r²SCAN with spin–orbit coupling gives electrons in Ga2GeS in I-42d a highest power factor normalised by the relaxation time at 300 K with a Seebeck coefficient of magnitude no less than 100 microvolts per K of 1.2 ×10¹⁰ W/(m K² s) and a highest power factor normalised by the relaxation time at 600 K with a Seebeck coefficient of magnitude no less than 100 microvolts per K of 37 ×10¹⁰ W/(m K² s).

HSE06 with spin–orbit coupling gives electrons in monoclinic aluminium niobate a maximum PF/τ at 300 K of 13 ×10¹⁰ W/(m K² s), a maximum PF/τ at 600 K of 26 ×10¹⁰ W/(m K² s) and a maximum PF/τ at 900 K of 40 ×10¹⁰ W/(m K² s).

r²SCAN with spin–orbit coupling gives holes in Mg2CdZn2S5 in I-4m2 a maximum PF/τ at 300 K of 12 ×10¹⁰ W/(m K² s), a maximum PF/τ at 600 K of 31 ×10¹⁰ W/(m K² s) and a maximum PF/τ at 900 K of 51 ×10¹⁰ W/(m K² s).

r²SCAN with spin–orbit coupling predicts that holes in inverse spinel magnesium gallate in Imma has a maximum PF/τ at 300 K of 17 ×10¹⁰ W/(m K² s), a maximum PF/τ at 600 K of 41 ×10¹⁰ W/(m K² s) and a maximum PF/τ at 900 K of 55 ×10¹⁰ W/(m K² s).